DFT results

When GdMnInO4 (I4mm) is calculated with PET-OMat-S (machine-learned potential), the mean atomic volume is 13 Å³ per atom.
When NbTi3Si8 (niobium titanium silicide) (Pmm2) (uniaxially strained by -1% along [100]) is calculated with PET-OMat-S (machine-learned potential), the mean atomic volume is 14 Å³ per atom.